Ac2MgNbO6 (P21/c) was studied in DFT (r2SCAN), where its Curie temperature equals 8.2 K, its mean field temperature equals 11 K, its Curie Weiss temperature equals 11 K, its magnon bandwidth equals 9.2 meV, its spin wave stiffness equals 27 meV Å² and its exchange stiffness equals 0.08 pJ/m.
Within DFT (r2SCAN), Na2W2O7 (Cmc21) is found to have an electrons per atom (filled shells, W 5d) of 3.1, a band centre from the valence band top (filled shells, W 5d) of -4.34 eV, an electrons per atom (filled shells, O 2p) of 4.9 and a band centre from the valence band top (filled shells, O 2p) of -2.51 eV.
Within DFT (r2SCAN), Co5Zn (P-62m) is found to have a nearest neighbours (Co–Co) of 2.48 Å and a nearest neighbours (Co–Zn) of 2.49 Å.
Ba6PS2I3 (C2/m) was studied in r2SCAN+rVV10, where its bulk modulus equals 34 GPa.